Crystal & Case & Theory & Remark & Result \\
\hline
low-density amorphous structure of InGaZnO₄ at 5.53 grams per cubic centimetre & O atom (bonded to 2 In and 1 Zn; 3.45 Å from the defect) at an O vacancy holding one H (charge -1; as H on metal; the missing O was bonded to 3 In and 1 Ga; nearest metals Zn at 1.4 Å, In at 1.8 Å, In at 2.3 Å, Ga at 3.0 Å and Ga at 3.5 Å) & r2SCAN meta-GGA & such values missed their lab check; a learned potential made the glass; metals trap two of the electrons, and in HSE06 such forms are almost never as stable as charge +1; includes a lasting rearrangement of the glass & quadrupole coupling C_Q of ¹⁷O 4.55 MHz; field-gradient asymmetry η 0.73 \\
amorphous In-Ga-Zn oxide (In:Ga:Zn = 2:1:1) & O atom (bonded to 3 In and 1 Ga at 1.94 to 2.27 Å), defect-free, quenched sample 6 & r2SCAN with semicore states & such values missed their lab check; a learned potential made the glass & quadrupole coupling C_Q of ¹⁷O -2.35 MHz \\
amorphous 3:1:2 indium-gallium-zinc oxide & O atom (bonded to 3 In; to 3 In and 1 Ga without the defect; 2.21 Å from the defect) at an O vacancy (charge +2; the missing O was bonded to 4 In; nearest metals In at 2.0 Å, In at 2.3 Å, In at 2.4 Å, In at 2.4 Å and Ga at 3.3 Å) & HSE06 on r2SCAN geometries & such values missed their lab check; a learned potential made the glass; includes a lasting rearrangement of the glass & quadrupole coupling C_Q of ¹⁷O 4.57 MHz \\
amorphous In-Ga-Zn oxide (In:Ga:Zn = 2:1:2) & O atom (bonded to 2 Ga and 1 Zn; 2.95 Å from the defect) at an O vacancy (charge +2; the missing O was bonded to 2 In and 1 Zn; nearest metals In at 2.3 Å, In at 2.4 Å, Zn at 2.8 Å, In at 2.8 Å and In at 3.1 Å) & HSE06 on r2SCAN geometries & such values missed their lab check; a learned potential made the glass & quadrupole coupling C_Q of ¹⁷O 3.40 MHz \\
amorphous In-Ga-Zn oxide (In:Ga:Zn = 4:2:3) & O atom (bonded to 1 In, 1 Ga and 2 Zn; 3.74 Å from the defect) at interstitial H (charge -1; as a hydroxyl; nearest metals Zn at 2.6 Å, In at 2.6 Å, In at 2.7 Å, Ga at 2.8 Å and Ga at 3.1 Å) & r2SCAN meta-GGA & such values missed their lab check; a learned potential made the glass; it may ionize in a larger cell; metals trap two of the electrons, and in HSE06 such forms are almost never as stable as charge +1 & quadrupole coupling C_Q of ¹⁷O -1.52 MHz; field-gradient asymmetry η 0.71 \\
non-crystalline In₂O₃ & O atom (bonded to 4 In; 3.31 Å from the defect) at an O vacancy (charge 0; the missing O was bonded to 4 In; nearest metals In at 1.8 Å, In at 2.0 Å, In at 2.6 Å, In at 3.0 Å and In at 3.7 Å) & LAK on r2SCAN geometries & such values missed their lab check; a learned potential made the glass; it may ionize in a larger cell & quadrupole coupling C_Q of ¹⁷O -2.84 MHz \\
In-Ga-O in the amorphous phase (In:Ga at. ratio 3:1) & O atom (bonded to 4 In; 2.93 Å from the defect) at an O vacancy holding one H (charge +1; as H on metal; the missing O was bonded to 4 In; nearest metals In at 2.0 Å, In at 2.4 Å, In at 2.5 Å, In at 2.6 Å and In at 3.2 Å) & HSE06 on r2SCAN geometries & such values missed their lab check; a learned potential made the glass & quadrupole coupling C_Q of ¹⁷O 2.73 MHz \\
amorphous 1:1:2 indium-gallium-zinc oxide & O atom (bonded to 2 In and 2 Zn at 1.93 to 2.17 Å), defect-free quenched configuration #6 & HSE06 on r2SCAN geometries & such values missed their lab check; a learned potential made the glass & quadrupole coupling C_Q of ¹⁷O -1.18 MHz \\
In-Ga-O in the amorphous phase (In:Ga at. ratio 1:2) & O atom (bonded to 1 In and 2 Ga; 2.71 Å from the defect) at an O vacancy holding one H (charge -1; as H on metal; the missing O was bonded to 4 Ga; nearest metals Ga at 1.7 Å, Ga at 2.0 Å, Ga at 2.2 Å, Ga at 2.2 Å and Ga at 3.3 Å) & r2SCAN meta-GGA & such values missed their lab check; a learned potential made the glass; it may ionize in a larger cell; metals trap two of the electrons, and in HSE06 such forms are almost never as stable as charge +1 & quadrupole coupling C_Q of ¹⁷O 5.31 MHz; field-gradient asymmetry η 0.59 \\
amorphous In-Ga-Zn oxide (In:Ga:Zn = 1:3:6) & O atom (bonded to 1 Ga and 3 Zn at 1.90 to 2.09 Å), defect-free, quenched sample 4 & HSE06 on r2SCAN geometries & such values missed their lab check; a learned potential made the glass & quadrupole coupling C_Q of ¹⁷O -2.03 MHz \\
amorphous 1:3:2 indium-gallium-zinc oxide & O atom (bonded to 2 Ga and 2 Zn at 1.86 to 2.11 Å), defect-free quenched configuration #4 & LAK on r2SCAN geometries & such values missed their lab check; a learned potential made the glass & quadrupole coupling C_Q of ¹⁷O -1.97 MHz \\
Ga-Zn-O in the amorphous phase (Ga:Zn at. ratio 1:1) & O atom (bonded to 2 Ga and 1 Zn; 3.24 Å from the defect) at an O vacancy (charge +2; the missing O was bonded to 2 Ga and 1 Zn; nearest metals Zn at 2.7 Å, Ga at 2.7 Å, Ga at 3.1 Å, Zn at 3.7 Å and Ga at 3.8 Å) & HSE06 on r2SCAN geometries & such values missed their lab check; a learned potential made the glass & quadrupole coupling C_Q of ¹⁷O 6.98 MHz \\
amorphous In-Ga-Zn oxide (In:Ga:Zn = 3:1:1) & O atom (bonded to 2 In and 1 Ga at 1.90 to 2.10 Å), defect-free, quenched sample 4 & r2SCAN with semicore states & such values missed their lab check; a learned potential made the glass & quadrupole coupling C_Q of ¹⁷O 4.38 MHz \\
amorphous 4:1:1 indium-gallium-zinc oxide & O atom (bonded to 2 In and 1 Zn at 2.05 to 2.12 Å), defect-free quenched configuration #4 & r2SCAN meta-GGA & such values missed their lab check; a learned potential made the glass & quadrupole coupling C_Q of ¹⁷O 4.52 MHz; field-gradient asymmetry η 0.29 \\
amorphous In-Ga-Zn oxide (In:Ga:Zn = 5:1:3) & O atom (bonded to 2 In and 1 Ga; 3.04 Å from the defect) at interstitial H (charge -1; as a hydroxyl; nearest metals Ga at 2.4 Å, Ga at 2.5 Å, In at 2.6 Å, Zn at 3.0 Å and In at 3.1 Å) & r2SCAN meta-GGA & such values missed their lab check; a learned potential made the glass; it may ionize in a larger cell; metals trap two of the electrons, and in HSE06 such forms are almost never as stable as charge +1; includes a lasting rearrangement of the glass & quadrupole coupling C_Q of ¹⁷O 5.44 MHz; field-gradient asymmetry η 0.46 \\
non-crystalline Ga₂O₃ & O atom (bonded to 3 Ga; 2.77 Å from the defect) (the higher in coupling of 2 such) at an O vacancy holding one H (charge +1; as H on metal; the missing O was bonded to 4 Ga; nearest metals Ga at 1.8 Å, Ga at 2.1 Å, Ga at 2.2 Å, Ga at 2.3 Å and Ga at 3.4 Å) & r2SCAN meta-GGA & such values missed their lab check; a learned potential made the glass & quadrupole coupling C_Q of ¹⁷O 5.44 MHz; field-gradient asymmetry η 0.43 \\
In-Zn-O in the amorphous phase (In:Zn at. ratio 1:1) & O atom (bonded to 2 In and 2 Zn; 3.03 Å from the defect) at an O vacancy (charge +2; the missing O was bonded to 2 In and 1 Zn; nearest metals In at 2.1 Å, Zn at 2.2 Å, In at 2.3 Å, Zn at 2.9 Å and In at 2.9 Å) & r2SCAN meta-GGA & such values missed their lab check; a learned potential made the glass & quadrupole coupling C_Q of ¹⁷O -3.14 MHz; field-gradient asymmetry η 0.84 \\
amorphous 10:1:1 indium-gallium-zinc oxide & O atom (bonded to 3 In and 1 Zn at 2.01 to 2.16 Å), defect-free quenched configuration #1 & HSE06 on r2SCAN geometries & such values missed their lab check; a learned potential made the glass & quadrupole coupling C_Q of ¹⁷O 3.25 MHz \\
amorphous 5:1:6 indium-gallium-zinc oxide & O atom (bonded to 1 In, 1 Ga and 1 Zn at 1.85 to 2.18 Å), defect-free quenched configuration #1 & HSE06 on r2SCAN geometries & such values missed their lab check; a learned potential made the glass; the sign means little, as η is near 1 & quadrupole coupling C_Q of ¹⁷O 3.90 MHz \\
amorphous In-Ga-Zn oxide (In:Ga:Zn = 1:2:1) & O atom (neighbours Ga at 1.87 Å (which has 4 O), In at 2.11 Å (5 O), In at 2.22 Å (6 O), In at 2.58 Å (4 O); 2.07 Å from the defect) at an O vacancy (charge 0; the missing O was bonded to 3 In and 1 Ga; nearest metals In at 1.3 Å, Ga at 2.0 Å, In at 2.4 Å, In at 2.5 Å and Zn at 3.1 Å) & HSE06 on r2SCAN geometries & such values missed their lab check; a learned potential made the glass & quadrupole coupling C_Q of ¹⁷O 4.70 MHz; field-gradient asymmetry η 0.36 \\